DFT results

| crystal | symmetry | case | method | remark | result |
|---|---|---|---|---|---|
| Cu$_{2}$Si$_{0.75}$Ge$_{0.25}$Se$_{3}$ | No. 9 | substitutionally disordered alloy | DFT-r2SCAN | - | average Si–Se nearest-neighbor distance 2.33 Å; average Ge–Se nearest-neighbor distance 2.43 Å |
| cubic gold (Au) | No. 225 | dilute limit of Ag doping | DFT-r2SCAN | it replaces Au | solution enthalpy referenced to the pure solute element -0.23 eV; enthalpy of solution at saturation 0.02 eV; volume change -0.4 Å³ per solute atom; binding energy E$_{b}$ of the most strongly bound adjacent solute–vacancy pair -0.04 eV |
| triclinic Ba$_{3}$O$_{18}$P$_{4}$V$_{2}$ | No. 2 | O vacancy defect, Wyck. 2i, x/a = 0.47, y/b = 0.02, z/c = 0.19 | r²SCAN with HSE06 band edges | further charges may be stable | ZPL for capture of a valence-band hole (initial charge state +1) 1.70 eV; relaxation energy for hole capture in charge state +1 0.91 eV; average phonon energy ⟨ħω⟩ for hole trapping at a defect of charge +1 87 meV; lower bound on the Huang–Rhys factor S for hole capture in charge state +1 10.5; classical activation energy for non-radiative capture of a hole by the defect with charge +1 0.17 eV; luminescence peak if a centre of charge +1 captures a hole radiatively 0.79 eV |
| (10$\bar{1}$1) rhombohedral ordered In$_{0.5}$Ga$_{0.5}$O surface | No. 166 | top layer half a plane of In, then O | DFT-r2SCAN | - | surface energy γ 1.2 J/m2 |
| alpha-gallium mononitride | - | P-on-N substitution complexed with a Be-on-Ga substitution | DFT-r2SCAN | Be_Ga–P_N can rearrange into a lower defect | pairing energy for Be$_{Ga}^{0}$ + P$_{N}^{+1}$ → (Be$_{Ga}$–P$_{N}$)$^{+1}$ (energy released on pairing) 1.31 eV; pairing energy for Be$_{Ga}^{0}$ + P$_{N}^{0}$ → (Be$_{Ga}$–P$_{N}$)$^{0}$ (energy released on pairing) 1.16 eV; pairing energy for Be$_{Ga}^{-1}$ + P$_{N}^{0}$ → (Be$_{Ga}$–P$_{N}$)$^{-1}$ (energy released on pairing) 0.35 eV |
| Mo2Se3S | P3m1 | V on Mo's site, site 1a at 0 0 0 | r²SCAN+rVV10 with HSE06 band edges | - | E(0/-1) - E$_{VBM}$ 0.09 eV; E$_{CBM}$ - E(0/-1) 1.13 eV |
| (Bi$_{0.3665}$Sb$_{0.6335}$)$_{2}$Te$_{3}$ | No. 166 | substitutionally disordered alloy | r²SCAN+rVV10 | - | average Bi–Te nearest-neighbor distance 3.15 Å; average Sb–Te nearest-neighbor distance 3.09 Å |
| rhombohedral perovskite lanthanum aluminium oxide | - | N-on-O substitution complexed with a Hf-on-Al substitution | DFT-r2SCAN | Hf_Al–N_O(+5) is lower with its parts further apart; Hf_Al–N_O(+5) may not be converged | pairing energy for Hf$_{Al}^{+1}$ + N$_{O}^{+4}$ → (Hf$_{Al}$–N$_{O}$)$^{+5}$ (energy released on pairing) -1.08 eV |